| formula | space group | system | theory | workfunction [eV] |
|---|---|---|---|---|
| L12 GaFe<sub>3</sub> | #221 | (311) surface, 5.4 Å slab | DFT-PBEsol | 4.41 |
| GaMnMoC | #164 | (11-20) surface, 7.4 Å slab | r2SCAN+rVV10 | 4.15 |
| Fe<sub>5</sub>Sb<sub>4</sub> | #87 | (110) surface, 6.5 Å slab | DFT-PBEsol | 4.45 |
| SrAg2GeSi(100) surface | I4mm, no. 107 | 4.4 Å film | vdW-DF2 | 3.72 |